Calculated properties

crystal	case	functional	remark	¹⁷O QCC (C_Q) [MHz]
InGaZnO4 in the amorphous phase	O atom (bonded to 1 In, 2 Ga and 1 Zn; 2.75 Å from the defect) at interstitial H (charge -1; as H on metal; nearest metals Ga at 1.6 Å, Ga at 2.6 Å, In at 2.7 Å, Zn at 2.9 Å and Ga at 3.0 Å)	HSE06 on r2SCAN geometries	such values missed their lab check; a learned potential made the glass; usually not the lowest form at this charge	2.45